transition-state theory on optB88-vdW//r2SCAN+rVV10 gives the reaction N-H* + Hf(NMe2)4 → N-Hf(NMe2)3* + HNMe2 (Hf(NMe2)4 = tetrakis(dimethylamido)hafnium) at a full inhibitor layer of butylamine (bound by BuNH2 → C4H11N*; 1.7 per nm²) on a-Si3N4 with 4.3 NH2/nm² and 4.3 NH/nm² (1.16 nm² slab cell, gas phase at 10 Pa) (remark: not checked against measurements; its edge-sharing tetrahedra may be unusually reactive; one patch of a glass that a learned potential made; the reference layer relaxed to a lower form; the slab has a lower form; with estimated vibrations) an Arrhenius E_a of the reaction from the adsorbed state at 250 °C of 0.45 eV, a log10(k/s⁻¹) from the adsorbed state at 250 °C of 8.7, a lg(k_rev/s⁻¹), T = 250 °C of 7.0 and a log10 of the reactive uptake coefficient at 250 °C of -2.3.
transition-state theory on rev-vdW-DF2//r2SCAN+rVV10 gives the reaction Hf(NMe2)4 → C8H23HfN4* + H* (by C-H scission; Hf(NMe2)4 = tetrakis(dimethylamido)hafnium) at a full inhibitor layer of 2,2,6,6-tetramethyl-3,5-heptanedione (enol) (bound by Hthd → C11H19O2* + ½ H2; 1.3 per nm²) on clean W(110) (1.48 nm² slab cell, gas phase at 10 Pa) (remark: not checked against measurements; with estimated vibrations) an Arrhenius E_a of the reaction from the adsorbed state at 250 °C of 0.86 eV, a log10(k/s⁻¹) from the adsorbed state at 250 °C of 0.2 and a log10 of the reactive uptake coefficient at 250 °C of -13.1.
transition-state theory on HSE06-D3(BJ)//r2SCAN+rVV10 predicts that the reaction HfI4 → HfI3* + I* on hydroxylated (-111) surface of monoclinic ZrO2, with 4.5 bridging OH groups per nm² (1.33 nm² slab cell, gas phase at 10 Pa) (remark: r2SCAN+rVV10 missed its lab check on sticking probabilities; includes a rearrangement of the surface) has an Arrhenius E_a of the reaction from the adsorbed state at 250 °C of 0.48 eV, a log10(k/s⁻¹) from the adsorbed state at 250 °C of 7.8 and a log10 of the forward rate per site in s⁻¹ at 250 °C, ignoring the reverse reaction of 3.9.
transition-state theory on r2SCAN+rVV10 predicts that the reaction C4H10O3P* + H2O → BuPO3H2 + OH* at a full inhibitor layer of butylphosphonic acid (bound by BuPO3H2 → PC4H10O3* + ½ H2; 5.9 per nm²) on bare Mo(110) (1.54 nm² cell, gas at 10 Pa) (remark: this method missed its lab check on layers' densities and losses; a higher saddle may lie on the way; includes a rearrangement of the surface; other bonds change too) has an Arrhenius E_a of the reaction from the adsorbed state at 250 °C of 0.68 eV, a log10 of the forward prefactor in s⁻¹ at 250 °C, with the adsorbed state as the initial state of 9.6 and a log10(k/s⁻¹) from the adsorbed state at 250 °C of 3.0.
transition-state theory on ωB97M-V//r2SCAN+rVV10 gives the reaction O-H* + Hf(OtBu)4 → O-Hf(OtBu)3* + tBuOH (Hf(OtBu)4 = tetrakis(tert-butoxo)hafnium) at a full inhibitor layer of butylphosphonic acid (bound by BuPO3H2 + OH* → PC4H10O3* + H2O; 3.3 per nm²), less one molecule per cell, on OH-terminated amorphous HfO2 (6.7 OH nm⁻²) (1.19 nm² slab cell, gas phase at 10 Pa) (remark: not checked against measurements; a surface atom is drawn up, over an unknown barrier; an unconfirmed saddle; crowded by its periodic images; one patch of a glass that a learned potential made; with estimated vibrations) an Arrhenius E_a of the reaction from the adsorbed state at 250 °C of 0.97 eV and a log10(k/s⁻¹) from the adsorbed state at 250 °C of 3.0.
transition-state theory on ωB97M-V//r2SCAN+rVV10 gives the reaction [C6H5S]* + MoO2Cl2 → Cl* + [C6H5S]MoO2Cl at a full inhibitor layer of benzenethiol (bound by PhSH + OH* → C6H5S* + H2O; 2.7 per nm²), less one molecule per cell, on OH-terminated amorphous Al2O3 (7.2 OH nm⁻²) (1.11 nm² slab cell, gas phase at 10 Pa) (remark: not checked against measurements; from a constrained structure, not a true saddle; one patch of a glass that a learned potential made; the slab has a lower form; the true top may be higher; with estimated vibrations) an Arrhenius E_a of the reaction from the adsorbed state at 400 °C of 0.78 eV, a log10(k/s⁻¹) from the adsorbed state at 400 °C of 7.4, a lg(k_rev/s⁻¹), T = 400 °C of 9.2 and a log10 of the reactive uptake coefficient at 400 °C of -1.5.
transition-state theory on rev-vdW-DF2//r2SCAN+rVV10 predicts that the reaction SiMe3Cl → SiMe3* + Cl* (SiMe3Cl = chlorotrimethylsilane) on TiN(100) (clean surface) (1.16 nm² slab cell, gas phase at 10 Pa) (remark: this method missed its lab check on sticking probabilities; its electronic state is in doubt) has an Arrhenius E_a of the reaction from the adsorbed state at 250 °C of 0.88 eV, a log10(k/s⁻¹) from the adsorbed state at 250 °C of 3.9, a lg(k_rev/s⁻¹), T = 250 °C of 3.0 and a log10 of the forward rate per site in s⁻¹ at 250 °C, ignoring the reverse reaction of -3.4.
transition-state theory on r2SCAN+rVV10 gives the reaction Ge-H* + BCl3 → Ge-Cl* + BHCl2 on H-terminated Si0.5Ge0.5(100)-(2×1) (one H per dimer atom) (1.22 nm² slab cell, gas phase at 10 Pa) (remark: this method missed its lab check on sticking probabilities; one random arrangement of the alloy) an Arrhenius E_a of the reaction from the adsorbed state at 250 °C of 0.52 eV, a log10 of the forward prefactor in s⁻¹ at 250 °C, with the adsorbed state as the initial state of 11.7, a log10(k/s⁻¹) from the adsorbed state at 250 °C of 6.7, a lg(k_rev/s⁻¹), T = 250 °C of 7.3 and a log10 of the reactive uptake coefficient at 250 °C of -6.9.
transition-state theory on rev-vdW-DF2//r2SCAN+rVV10 gives the reaction HfCp(NMe2)3 → C11H22HfN3* + H* (by C-H scission; HfCp(NMe2)3 = (cyclopentadienyl)tris(dimethylamido)hafnium) at a full inhibitor layer of benzotriazole (bound by benzotriazole → C6H5N3*; 1.9 per nm²), less one molecule per cell, on bare Ru(0001) (1.57 nm² cell, gas at 10 Pa) (remark: not checked against measurements; a spectator ligand has slipped on or left its metal; with estimated vibrations) an Arrhenius E_a of the reaction from the adsorbed state at 250 °C of 0.42 eV, a log10(k/s⁻¹) from the adsorbed state at 250 °C of 9.0, a lg(k_rev/s⁻¹), T = 250 °C of 5.7 and a log10 of the reactive uptake coefficient at 250 °C of -2.5.
transition-state theory on optB88-vdW//r2SCAN+rVV10 gives the reaction O-H* + Ru(EtCp)2 → O-Ru(EtCp)* + EtCpH (Ru(EtCp)2 = bis(ethylcyclopentadienyl)ruthenium) at a full inhibitor layer of trimethoxy(phenyl)silane (bound by SiPh(OMe)3 + H* → SiC8H11O2* + CH4O; 2.1 per nm²), less one molecule per cell, on OH-terminated amorphous SiO2 (4.1 OH nm⁻²) (1.45 nm² slab cell, gas phase at 10 Pa) (remark: not checked against measurements; one patch of a glass that a learned potential made; the reference layer relaxed to a lower form; the slab has a lower form; with estimated vibrations) an Arrhenius E_a of the reaction from the adsorbed state at 250 °C of 1.71 eV, a log10(k/s⁻¹) from the adsorbed state at 250 °C of -3.6, a lg(k_rev/s⁻¹), T = 250 °C of 6.9, a −k_B d ln k_des/d(1/T) of the gaseous product at 250 °C of 1.88 eV, a log10 of the desorption rate constant of the gaseous product in s⁻¹ at 250 °C of -2.2 and a log10 of the forward rate per site in s⁻¹ at 250 °C, ignoring the reverse reaction of -6.5.
transition-state theory on optB88-vdW//r2SCAN+rVV10 predicts that the reaction Mo(CO)6 → Mo(CO)5* + CO on OH-terminated amorphous Ta2O5 (4.7 OH nm⁻²) (1.27 nm² slab cell, gas phase at 10 Pa) (remark: r2SCAN+rVV10 missed its lab check on sticking probabilities; one patch of a glass that a learned potential made; the slab has a lower form) has an Arrhenius E_a of the reaction from the adsorbed state at 250 °C of 1.24 eV, a log10(k/s⁻¹) from the adsorbed state at 250 °C of 1.1, a lg(k_rev/s⁻¹), T = 250 °C of 7.0 and a log10 of the reactive uptake coefficient at 250 °C of -8.5.
transition-state theory on rev-vdW-DF2//r2SCAN+rVV10 predicts that the reaction BuSH → SBu* + H* (by S-H scission; BuSH = butanethiol) on pristine Si–Co–Si trilayer-terminated CoSi2(111) (1.10 nm² slab cell, gas phase at 10 Pa) (remark: this method missed its lab check on sticking probabilities) has an Arrhenius E_a of the reaction from the adsorbed state at 250 °C of 0.34 eV, a log10(k/s⁻¹) from the adsorbed state at 250 °C of 10.0, a lg(k_rev/s⁻¹), T = 250 °C of 0.9 and a log10 of the reactive uptake coefficient at 250 °C of 0.0.
transition-state theory on optB88-vdW//r2SCAN+rVV10 predicts that the reaction Ru(EtCp)2 → C14H17Ru* + H* (by C-H scission; Ru(EtCp)2 = bis(ethylcyclopentadienyl)ruthenium) at a full inhibitor layer of HCOOH (bound by HCOOH → CHO2* + ½ H2; 6.7 per nm²) on clean Cu(111) (1.48 nm² slab cell, gas phase at 10 Pa) (remark: not checked against measurements; an unconfirmed saddle; the inhibitors move aside, over an unknown barrier; with estimated vibrations) has an Arrhenius E_a of the reaction from the adsorbed state at 250 °C of 2.61 eV, a log10(k/s⁻¹) from the adsorbed state at 250 °C of -11.3, a lg(k_rev/s⁻¹), T = 250 °C of 5.3 and a log10 of the reactive uptake coefficient at 250 °C of -19.6.
transition-state theory on HSE06-D3(BJ)//r2SCAN+rVV10 gives the reaction O-H* + Ru(tmm)(CO)3 → O-Ru(CO)3(tmm·H)* (Ru(tmm)(CO)3 = tricarbonyl(trimethylenemethane)ruthenium) on a-Si2N2O with NH2, OH and NH surface densities of 1.7, 3.4 and 3.4 nm⁻² (1.18 nm² slab cell, gas phase at 10 Pa) (remark: r2SCAN+rVV10 missed its lab check on sticking probabilities; its edge-sharing tetrahedra may be unusually reactive; one patch of a glass that a learned potential made; the slab has a lower form) an Arrhenius E_a of the reaction from the adsorbed state at 250 °C of 1.10 eV, a log10(k/s⁻¹) from the adsorbed state at 250 °C of 1.9, a lg(k_rev/s⁻¹), T = 250 °C of 5.3 and a log10 of the forward rate per site in s⁻¹ at 250 °C, ignoring the reverse reaction of -4.6.
transition-state theory on rev-vdW-DF2//r2SCAN+rVV10 gives the reaction [C4H12NSi]H* + Hf(NMe2)4 → [C4H12NSi]Hf(NMe2)3* + HNMe2 (Hf(NMe2)4 = tetrakis(dimethylamido)hafnium) at a full inhibitor layer of bis(dimethylamino)dimethylsilane (bound by SiMe2(NMe2)2 + 2 H* → SiC4H13N* + C2H7N; 2.0 per nm²), less one molecule per cell, on W native oxide, modeled as a-WO3 with 4.1 OH/nm² (1.46 nm² slab cell, gas phase at 10 Pa) (remark: not checked against measurements; one patch of a glass that a learned potential made; with estimated vibrations) an Arrhenius E_a of the reaction from the adsorbed state at 250 °C of 0.88 eV, a log10(k/s⁻¹) from the adsorbed state at 250 °C of 2.7, a lg(k_rev/s⁻¹), T = 250 °C of 5.8, a −k_B d ln k_des/d(1/T) of the gaseous product at 250 °C of 0.52 eV, a log10 of the desorption rate constant of the gaseous product in s⁻¹ at 250 °C of 10.5 and a log10 of the reactive uptake coefficient at 250 °C of -9.5.
transition-state theory on rev-vdW-DF2//r2SCAN+rVV10 predicts that the reaction MoCl5 → MoCl4* + Cl* at a full inhibitor layer of aniline (bound by aniline → C6H6N* + ½ H2; 3.4 per nm²) on bare WC(0001), ending in W (0.88 nm² slab cell, gas phase at 10 Pa) (remark: not checked against measurements; each molecule is taken to wait as the bound ion; from a constrained structure, not a true saddle; the adsorbed precursor is ionized, so this holds only at about one per cell; the top may be a constrained point on the way into the layer; with estimated vibrations) has an Arrhenius E_a of the reaction from the adsorbed state at 400 °C of 0.88 eV and a log10(k/s⁻¹) from the adsorbed state at 400 °C of 4.4.